GGA-PBE gives TaWMoP3 (R3) a V/N of 15.0 A^3/atom.